clean W(110) surface, tetrakis(tert-butoxo)hafnium adsorbed on a full inhibitor layer of 3-hexyne (bound by hexyne → C6H9* + ½ H2; 3.4 per nm²), less one molecule per cell,, 1.48 nm² cell
functional: transition-state theory on r²SCAN+rVV10
remark: not checked against measurements; with estimated vibrations
Arrhenius activation energy E_a,des for desorption of the intact molecule, T = 250 °C: 0.96 eV
log10 of the pre-exponential factor for molecular desorption in s⁻¹ at 250 °C: 20.8
log10 of the rate constant for non-dissociative desorption in s⁻¹ at 150 °C: 9.4
log10 of the rate constant for non-dissociative desorption in s⁻¹ at 250 °C: 11.6
log10 of the rate constant for non-dissociative desorption in s⁻¹ at 350 °C: 13.1